Calculated properties

According to r²SCAN+rVV10, gallium-doped Hf0.25Zr0.75O2 in the polar Pca2_1 phase, Ga on 12.5% of cation sites with compensating V_O on 3.12% of O sites (stress-free, one quasi-random Zr21Hf7Ga4O62 cell, lowest unconstrained path found for polarization reversal in 32 formula units) (remark: not checked against measurements; the polar phase is strongly distorted) has a ferroelectric switching barrier of 68.3 meV per formula unit.
At the r²SCAN level, Sr/W co-substituted Pca2₁ ZrO2 (Sr on 6.25% of cation sites, W on 6.25% of cation sites) (stress-free, one quasi-random Zr28Sr2W2O64 cell, lowest unconstrained path found for polarization reversal in 32 formula units) (remark: not checked against measurements; its saddle is one of uniform reversal) shows a ferroelectric switching barrier of 1.6 meV per formula unit.
At the PBEsol level, polar orthorhombic (Pca21) ZrO2 with Zn on 3.12% of the cation sites and compensating vacancies on 1.56% of the O sites ((001) film at -2% biaxial strain, one quasi-random Zr31ZnO63 cell, lowest unconstrained path found for polarization reversal in 32 formula units) (remark: not checked against measurements; the path passes a structure below both polar states) shows a ferroelectric switching barrier of 24.9 meV per formula unit.
According to r²SCAN+rVV10, wurtzite Zn0.67Mg0.33O with Al on 8.33% of the cation sites and compensating vacancies on 4.17% of the cation sites (stress-free, one quasi-random Zn26Mg16Al4O48 cell, uniform polarization reversal through the layered hexagonal structure) (remark: not checked against measurements) has a ferroelectric switching barrier of 32.2 meV per formula unit and a ΔE between final and initial polarization states, E_final − E_initial, with dopants kept on their original sites of 18.9 meV per formula unit.
At the PBEsol level, wurtzite-type GaN with zinc substituted on 16.7% and hafnium on 16.7% of the cation sites ((0001) film at 0% biaxial strain, one quasi-random Ga32Zn8Hf8N48 cell, uniform polarization reversal through the layered hexagonal structure) (remark: not checked against measurements) shows a ferroelectric switching barrier of 353.1 meV per formula unit, a ΔE between final and initial polarization states, E_final − E_initial, with dopants kept on their original sites of -3.9 meV per formula unit and a ferroelectric polarization P_s along c, half of the total reversal 2P_s of 123.2 μC/cm².
According to LDA, polar orthorhombic (Pca21) ZrO2 with Lu on 6.25% of the cation sites and compensating vacancies on 1.56% of the O sites ((111) film at 0% biaxial strain, one quasi-random Zr30Lu2O63 cell, uniform polarization reversal with the polar and spacer layers swapping roles) (remark: not checked against measurements) has a ferroelectric switching barrier of 31.4 meV per formula unit, a ΔE between final and initial polarization states, E_final − E_initial, with dopants kept on their original sites of 14.9 meV per formula unit and a ferroelectric polarization P_s along c, half of the total reversal 2P_s of 50.9 μC/cm².
According to r²SCAN, polar orthorhombic (Pca21) HfO2 with Gd on 6.25% of the cation sites and compensating vacancies on 1.56% of the O sites ((111) film at 0% biaxial strain, one quasi-random Hf30Gd2O63 cell, lowest unconstrained path found for polarization reversal in 32 formula units) (remark: not checked against measurements) has a ferroelectric switching barrier of 47.0 meV per formula unit.
According to LDA, polar orthorhombic (Pca21) ZrO2 with N on 1.56% of the anion sites and Cl on 1.56% of the anion sites (stress-free, Zr32O62NCl cell, uniform polarization reversal with oxygen crossing the cation planes, through Pbcm) (remark: not checked against measurements) has a ferroelectric switching barrier of 120.4 meV per formula unit, a ΔE between final and initial polarization states, E_final − E_initial, with dopants kept on their original sites of 4.2 meV per formula unit and a ferroelectric polarization P_s along c, half of the total reversal 2P_s of 63.9 μC/cm².
According to PBEsol, Hf0.25Zr0.75O2 (Pca2₁) doped with Ti at 3.12% of the cation sublattice (stress-free, one quasi-random Zr24Hf7TiO64 cell, uniform polarization reversal with the polar and spacer layers swapping roles) (remark: not checked against measurements; another path to the same state is lower) has a ferroelectric switching barrier of 92.4 meV per formula unit.
At the r²SCAN+rVV10 level, wurtzite-type GaN with magnesium substituted on 12.5% and tin on 12.5% of the cation sites (stress-free, one quasi-random Ga36Mg6Sn6N48 cell, uniform polarization reversal through the layered hexagonal structure) (remark: not checked against measurements) shows a ferroelectric switching barrier of 366.6 meV per formula unit, a ΔE between final and initial polarization states, E_final − E_initial, with dopants kept on their original sites of -1.9 meV per formula unit and a ferroelectric polarization P_s along c, half of the total reversal 2P_s of 127.6 μC/cm².
According to r²SCAN, polar orthorhombic (Pca21) Hf0.5Zr0.5O2 with N on 3.12% of the anion sites and compensating vacancies on 1.56% of the O sites ((001) film at 0% biaxial strain, one quasi-random Hf16Zr16O61N2 cell, uniform polarization reversal with oxygen crossing the cation planes, through Pbcm) (remark: not checked against measurements) has a ferroelectric switching barrier of 178.5 meV per formula unit, a ΔE between final and initial polarization states, E_final − E_initial, with dopants kept on their original sites of 17.6 meV per formula unit and a ferroelectric polarization P_s along c, half of the total reversal 2P_s of 68.2 μC/cm².
According to PBEsol, scandium-doped HfO2 in the polar Pca2_1 phase, Sc on 12.5% of cation sites with compensating V_O on 3.12% of O sites ((001) film at +2% biaxial strain, one quasi-random Hf28Sc4O62 cell, uniform polarization reversal with oxygen crossing the cation planes, through Pbcm) (remark: not checked against measurements; includes an atom's hop to another site) has a ferroelectric switching barrier of 160.6 meV per formula unit, a ΔE between final and initial polarization states, E_final − E_initial, with dopants kept on their original sites of 12.0 meV per formula unit and a ferroelectric polarization P_s along c, half of the total reversal 2P_s of 68.8 μC/cm².
At the r²SCAN+rVV10 level, polar orthorhombic (Pca21) Hf0.5Zr0.5O2 with Sr on 3.12% of the cation sites and compensating vacancies on 1.56% of the O sites ((001) film at +1% biaxial strain, one quasi-random Zr16Hf15SrO63 cell, uniform polarization reversal with oxygen crossing the cation planes, through Pbcm) (remark: not checked against measurements) shows a ferroelectric switching barrier of 149.2 meV per formula unit, a ΔE between final and initial polarization states, E_final − E_initial, with dopants kept on their original sites of 0.8 meV per formula unit and a ferroelectric polarization P_s along c, half of the total reversal 2P_s of 66.3 μC/cm².
At the PBEsol level, barium-doped Hf0.5Zr0.5O2 in the polar Pca2_1 phase, Ba on 3.12% of cation sites with compensating V_O on 1.56% of O sites ((001) film at +2% biaxial strain, one quasi-random Zr16Hf15BaO63 cell, uniform polarization reversal through the tetragonal structure) (remark: not checked against measurements; the tetragonal structure is no minimum here, so the path may pass by others) shows a ferroelectric switching barrier of 46.0 meV per formula unit, a ΔE between final and initial polarization states, E_final − E_initial, with dopants kept on their original sites of 35.5 meV per formula unit and a ferroelectric polarization P_s along c, half of the total reversal 2P_s of 41.5 μC/cm².
According to LDA, barium-doped ZrO2 in the polar Pca2_1 phase, Ba on 6.25% of cation sites with compensating V_O on 3.12% of O sites ((001) film at 0% biaxial strain, one quasi-random Zr30Ba2O62 cell, uniform polarization reversal with oxygen crossing the cation planes, through Pbcm) (remark: not checked against measurements) has a ferroelectric switching barrier of 116.7 meV per formula unit, a ΔE between final and initial polarization states, E_final − E_initial, with dopants kept on their original sites of 0.1 meV per formula unit and a ferroelectric polarization P_s along c, half of the total reversal 2P_s of 59.8 μC/cm².
According to HSE06 on r²SCAN+rVV10 geometries, polar orthorhombic (Pca21) ZrO2 with N on 3.12% of the anion sites and Cl on 3.12% of the anion sites (stress-free, Zr32O60N2Cl2 cell, lowest unconstrained path found for polarization reversal in 32 formula units) (remark: not checked against measurements) has a ferroelectric switching barrier of 54.2 meV per formula unit.
At the r²SCAN+rVV10 level, wurtzite BeO doped with 4.17% Mg on the cation sites (stress-free, one quasi-random Be46Mg2O48 cell, lowest unconstrained path found for polarization reversal in 48 formula units) (remark: not checked against measurements) shows a ferroelectric switching barrier of 52.3 meV per formula unit.
According to r²SCAN, La/Mo co-substituted Pca2₁ ZrO2 (La on 12.5% of cation sites, Mo on 6.25% of cation sites) (stress-free, one quasi-random Zr26La4Mo2O64 cell, uniform polarization reversal with oxygen crossing the cation planes, through Pbcm) (remark: not checked against measurements) has a ferroelectric switching barrier of 157.3 meV per formula unit, a ΔE between final and initial polarization states, E_final − E_initial, with dopants kept on their original sites of -0.6 meV per formula unit and a ferroelectric polarization P_s along c, half of the total reversal 2P_s of 77.0 μC/cm².
At the PBEsol level, barium-doped Hf0.5Zr0.5O2 in the polar Pca2_1 phase, Ba on 6.25% of cation sites with compensating V_O on 3.12% of O sites ((001) film at +2% biaxial strain, one quasi-random Hf15Zr15Ba2O62 cell, lowest unconstrained path found for polarization reversal in 32 formula units) (remark: not checked against measurements) shows a ferroelectric switching barrier of 29.6 meV per formula unit.
At the LDA level, barium-doped Hf0.75Zr0.25O2 in the polar Pca2_1 phase, Ba on 6.25% of cation sites with compensating V_O on 3.12% of O sites (stress-free, one quasi-random Hf23Zr7Ba2O62 cell, lowest unconstrained path found for polarization reversal in 32 formula units) (remark: not checked against measurements) shows a ferroelectric switching barrier of 22.2 meV per formula unit.
At the r²SCAN level, lanthanum-doped ZrO2 in the polar Pca2_1 phase, La on 6.25% of cation sites with compensating V_O on 1.56% of O sites ((111) film at 0% biaxial strain, one quasi-random Zr30La2O63 cell, uniform polarization reversal through the tetragonal structure) (remark: not checked against measurements) shows a ferroelectric switching barrier of 50.2 meV per formula unit, a ΔE between final and initial polarization states, E_final − E_initial, with dopants kept on their original sites of 39.1 meV per formula unit and a ferroelectric polarization P_s along c, half of the total reversal 2P_s of 44.0 μC/cm².
According to PBEsol, Sc/Mo co-substituted Pca2₁ ZrO2 (Sc on 12.5% of cation sites, Mo on 6.25% of cation sites) (stress-free, one quasi-random Zr26Sc4Mo2O64 cell, uniform polarization reversal with the polar and spacer layers swapping roles) (remark: not checked against measurements; another path to the same state is lower) has a ferroelectric switching barrier of 68.3 meV per formula unit.
According to HSE06 on r²SCAN+rVV10 geometries, indium-doped wurtzite ZnO (8.33% of the cation sites) with 4.17% compensating cation vacancies (stress-free, one quasi-random Zn42In4O48 cell, uniform polarization reversal through the layered hexagonal structure) (remark: not checked against measurements) has a ferroelectric switching barrier of 87.4 meV per formula unit.
According to r²SCAN+rVV10, hafnium-doped wurtzite ZnO (4.17% of the cation sites) with 4.17% compensating cation vacancies (stress-free, one quasi-random Zn44Hf2O48 cell, uniform polarization reversal through the layered hexagonal structure) (remark: not checked against measurements) has a ferroelectric switching barrier of 71.1 meV per formula unit, a ΔE between final and initial polarization states, E_final − E_initial, with dopants kept on their original sites of 16.5 meV per formula unit and a ferroelectric polarization P_s along c, half of the total reversal 2P_s of 76.8 μC/cm².
According to r²SCAN, polar orthorhombic (Pca21) HfO2 with Er on 6.25% of the cation sites and compensating vacancies on 1.56% of the O sites ((111) film at +2% biaxial strain, one quasi-random Hf30Er2O63 cell, uniform polarization reversal with the polar and spacer layers swapping roles) (remark: not checked against measurements; another path to the same state is lower) has a ferroelectric switching barrier of 49.2 meV per formula unit.
According to HSE06 on r²SCAN+rVV10 geometries, wurtzite-type ZnO with sodium substituted on 16.7% and indium on 16.7% of the cation sites (stress-free, one quasi-random Zn32Na8In8O48 cell, uniform polarization reversal through the layered hexagonal structure) (remark: not checked against measurements) has a ferroelectric switching barrier of 49.0 meV per formula unit.
According to r²SCAN+rVV10, polar orthorhombic (Pca21) Hf0.5Zr0.5O2 with Ti on 12.5% of the cation sites ((001) film at 0% biaxial strain, one quasi-random Hf14Zr14Ti4O64 cell, uniform polarization reversal through the tetragonal structure) (remark: not checked against measurements; the tetragonal structure is distorted) has a ferroelectric switching barrier of 52.4 meV per formula unit, a ΔE between final and initial polarization states, E_final − E_initial, with dopants kept on their original sites of 3.6 meV per formula unit and a ferroelectric polarization P_s along c, half of the total reversal 2P_s of 53.3 μC/cm².
At the LDA level, polar orthorhombic (Pca21) ZrO2 with Si on 3.12% of the cation sites and Ce on 3.12% of the cation sites (stress-free, one quasi-random Zr30SiCeO64 cell, uniform polarization reversal with oxygen crossing the cation planes, through Pbcm) (remark: not checked against measurements) shows a ferroelectric switching barrier of 136.5 meV per formula unit, a ΔE between final and initial polarization states, E_final − E_initial, with dopants kept on their original sites of 2.3 meV per formula unit and a ferroelectric polarization P_s along c, half of the total reversal 2P_s of 72.6 μC/cm².
According to HSE06 on r²SCAN+rVV10 geometries, aluminum-doped HfO2 in the polar Pca2_1 phase, Al on 12.5% of cation sites with compensating V_O on 3.12% of O sites ((001) film at 0% biaxial strain, one quasi-random Hf28Al4O62 cell, uniform polarization reversal with oxygen crossing the cation planes, through Pbcm) (remark: not checked against measurements; a more distorted form of the stress-free polar phase is lower) has a ferroelectric switching barrier of 216.3 meV per formula unit.
At the HSE06 on r²SCAN+rVV10 geometries level, wurtzite-type GaN with zinc substituted on 8.33% and hafnium on 8.33% of the cation sites ((0001) film at -2% biaxial strain, one quasi-random Ga40Zn4Hf4N48 cell, uniform polarization reversal through the layered hexagonal structure) (remark: not checked against measurements) shows a ferroelectric switching barrier of 555.1 meV per formula unit.
According to r²SCAN+rVV10, oxygen-deficient ferroelectric o-phase ZrO2 (Pca2_1), uncompensated, O-site vacancy fraction 1.56% ((111) film at -2% biaxial strain, Zr32O63 cell, uniform polarization reversal with the polar and spacer layers swapping roles) (remark: not checked against measurements) has a ferroelectric switching barrier of 33.1 meV per formula unit, a ΔE between final and initial polarization states, E_final − E_initial, with dopants kept on their original sites of 7.8 meV per formula unit, a ferroelectric polarization P_s along c, half of the total reversal 2P_s of 58.9 μC/cm² and a spontaneous polarization in the film thickness direction of 35.2 μC/cm².
According to r²SCAN, polar orthorhombic (Pca21) HfO2 with Ca on 6.25% of the cation sites and Ta on 12.5% of the cation sites (stress-free, one quasi-random Hf26Ta4Ca2O64 cell, uniform polarization reversal with the polar and spacer layers swapping roles) (remark: not checked against measurements) has a ferroelectric switching barrier of 41.9 meV per formula unit, a ΔE between final and initial polarization states, E_final − E_initial, with dopants kept on their original sites of 4.5 meV per formula unit and a ferroelectric polarization P_s along c, half of the total reversal 2P_s of 51.1 μC/cm².